Simulation summary

DFT-LDA gives wurtzite Al$_{0.75}$Sc$_{0.25}$N:Be (12.5% of cation sites) with compensating N vacancies (4.17% of N sites) (stress-free, one quasi-random Al30Sc12Be6N46 cell) (remark: the same calculation in r2SCAN+rVV10 missed its lab check) an ordinary component of the high-frequency dielectric tensor, E ⊥ c of 5.22 and an electronic dielectric constant along [0001] of 5.50.
ωB97X-D3(BJ) predicts that gaseous AlH2(NH3) (name: amminedihydridoaluminium) has an aluminum–hydrogen distance (centre to ligand) of 1.607 Å, a distance between the aluminum and nitrogen atoms of 2.089 Å, a H–Al–H valence angle of 117 degrees and a H–Al–N interatomic angle of 97 degrees.